First-principles data

We ran r2SCAN meta-GGA on the recoil ejection of F from the surface of initially clean amorphous InGaZnO4 in which O is replaced by 2 F, 0.9 per square nanometre (kick along the outward normal to the F atom, which has 1 F-In and 1 F-Ga bonds to the surface and is outermost, 1.16 nm² cell at 0 K) (remark: a learned potential made the glass; on a coarse k-mesh that may miss the band edges) and found that its theoretical band gap of the slab (before the kick) is 1.98 eV.

When the recoil ejection of H from the surface of H/Si(100)-(2×1) (1 H per dimer atom) + HF (2.5 nm⁻²) (1.18 nm² slab at 0 K, H launched along the outward normal from 0.31 Å below the top atom, 1 bond to substrate Si) is calculated with r2SCAN meta-GGA (remark: on a coarse k-mesh that may miss the band edges), the theoretical band gap of the slab (before the kick) is 1.87 eV.

When the recoil ejection of OH from the surface of rearranged form of amorphous HfO2 with F, then modified (added HF: 0.8 per nm²) (OH launched as a whole along the outward normal, its O having 2 bonds to surface Hf and lying 2.52 Å below the outermost atom, 1.19 nm² surface cell, T = 0 K) is calculated with r2SCAN meta-GGA (remark: a learned potential made the glass; on a coarse k-mesh that may miss the band edges), the theoretical band gap of the slab (before the kick) is 4.28 eV.